Simulation summary

r2SCAN+rVV10 shifted to the HSE06 gap gives C18H12Cl2N2O4 [P-1, no. 2] a calculated onset above band gap of 0.22 eV, an onset of direct absorption at 10 per μm of 2.77 eV, a direct absorption at 589 nm of 0.00 per μm and an efficiency of an ideal solar cell 0.5 μm thick by direct absorption of 11.7 %.